Cd4BeS4Se (R3m); DFT-PBEsol; CBM effective mass 0.13 m_0
Cs3Au2Cl2Br3 (I4/mmm); rMS-RPBEl; CBM effective mass 0.45 m_0
CaSr₂Sb₂ (P3̄m1); DFT-PBEsol; CBM effective mass 0.39 m_0
BaSr₃Mg₂P₄ (Cm); DFT (LDA); CBM effective mass 0.42 m_0